When a Zn atom (with a share of the trapped electrons; neighbours O at 1.98, 1.99 and 2.02 Å; nearest metal In at 2.66 Å; 4.3 Å from the defect) at interstitial H (charge -1; as a hydroxyl; nearest metals Ga at 2.5 Å, In at 2.6 Å, In at 2.9 Å, Ga at 2.9 Å and In at 3.0 Å) in low-density a-InGaZnO₄ model with ρ = 5.24 g·cm⁻³ is calculated with HSE06 on r²SCAN geometries (remark: such values missed their lab check; a learned potential made the glass; metals trap two of the electrons, and in HSE06 such forms are almost never as stable as charge +1; includes a lasting rearrangement of the glass), the quadrupole coupling C_Q of ⁶⁷Zn is 11.0 MHz and the field-gradient asymmetry η is 0.70.